Simulation summary

| compound | space group | method | result |
|---|---|---|---|
| Sc4GeS2 | Cmcm | r2SCAN+rVV10 | energy of formation -1.56 eV per atom |
| AlSc2 | P63/mmc | Meep, on r2SCAN | wire-grid extinction ratio at 365 nm 24.0 dB; wire-grid transmittance at 365 nm 65 % |